Simulation summary

Crystal, Space group, System, Functional, Result
Rh2CaO4, Fd-3m, uniaxial strain ∥ [111]: +1.5%, HSE06@PBE, calculated energy gap 2.84 eV
SnSi3C2Ge2, P3m1, -, DFT-PBE, density of states N(E) averaged over approximately E_F ± 0.2 eV 0.218 states/eV per atom